Calculated properties

[r²SCAN] Ag3SnI2F6 in C2/m: formation enthalpy = -1.58 eV/atom
[r²SCAN] Nb2NiS4 in Pnnm, No. 58: formation enthalpy = -1.14 eV/atom
[r²SCAN] PrHg in Pm-3m, No. 221: formation enthalpy = -0.56 eV/atom
[r²SCAN] Ti4RuBi2 in I4/mcm, No. 140: formation enthalpy = -0.34 eV/atom
[r²SCAN] W2CoIr9 in P4/mmm, No. 123: formation enthalpy = -0.24 eV/atom
[r²SCAN] Sr2PdPt3 in R-3m, No. 166: formation enthalpy = -0.88 eV/atom
[r²SCAN] EuZr(BO3)2 in R-3, No. 148: formation enthalpy = -3.14 eV/atom
[r²SCAN] Ca2Ni2Rh3B4 in Fmmm, No. 69: formation enthalpy = -0.56 eV/atom